First-principles data

PBEsol on rescaled r2SCAN geometries predicts that interstitial phosphorus diffusion in NiSi (nickel monosilicide) (space group Pnma) (in its equilibrium configuration P kicks out a host Si atom and occupies its site) (remark: not checked against measurements; the lowest interstitial has a host atom off its site, which may take a high barrier to reach; in the undisturbed crystal it would dissolve less, bind to vacancies much more strongly and perhaps move faster; reaching this path from the most stable site may cost more) has a diffusion barrier along [010] without ZPE correction of 1.40 eV and a diffusion barrier along [010] with r2SCAN zero-point correction of 1.39 eV.